Computed values

MACE-MPA-0 (machine-learned potential) gives hexagonal iron(II) telluride a formation energy from the elements of 0.04 eV/atom.
PBEsol gives CsRbBrI [I4/mmm] an average ε∞ of 3.274, a mean long-wavelength refractive index of 1.809 and an optical anisotropy Δn (ne − no) of -0.008.
MACE-MPA-0 (machine-learned potential) predicts that VAlC2 [P3m1] has a volume per atom of 11.1 A^3/atom.
HSE06@PBE gives the (100) surface of Mg2SnO4 [Pbam] (7.8 Å film) an E_vac − E_VBM of 7.87 eV.
optB88-vdW gives Pb2Rh [I4/mcm] a DOS near EF (about ±0.2 eV) of 0.545 states/eV per atom.
optB88-vdW predicts that Si at the As position (Si_{As}) (site 1 of 2) in Sn4As3 [R-3m] (on 1 of 12 sublattice sites) (remark: doubtful: it includes the strain energy of another functional's geometry) has a substitutional energy of 0.95 eV.
r2SCAN gives AgLiCl2 [Pmmn] an orientationally averaged effective hole mass (harmonic average) of 0.983 m0.
PET-MAD-S 1.6+D3(BJ) (machine-learned potential) predicts that B at the C position (B_{C}) (site 3 of 5) in ordered Sn0.2Si0.8C [P3m1] (on 1 of 20 sublattice sites) has a substitutional energy of 1.89 eV.
rev-vdW-DF2 gives Cl at the S position (Cl_{S}) (site 1 of 2) in iron phosphorus trisulfide [C2/m] (Cl doping level: 5.56%) (remark: doubtful: the moment doesn't fit the electron count, so bands are partly filled on this k-mesh) a total magnetization of the cell of 22.78 μB and a largest local magnetic moment (spin contribution) of 3.252 μB.
PBEsol predicts that Ag at the vanadium position (Ag_{V}) in CsCl-type VMn (on 1 of 16 sublattice sites) has a substitutional energy of 3.14 eV.
PBEsol gives the (100) surface of CeNi2Ge2 [I4/mmm] (8.2 Å film) a surface energy γ of 1.59 J m-2.
PBEsol predicts that Pd12Hf3Th [P-3m1] has a formation energy from the elements of -0.89 eV/atom.